DFT results

When a neutral iron antisite on the gallium site (FeGa) (next to 1 Fe, 1 Ga and 2 Ir) in orthorhombic Y₂FeIrGa₄ in Amm2 (32-atom cell, chemical potentials of the pure elements) is calculated with r2SCAN+rVV10 (remark: not the ground state; doubtful: it includes the strain energy of another functional's geometry), the formation energy is 1.29 eV.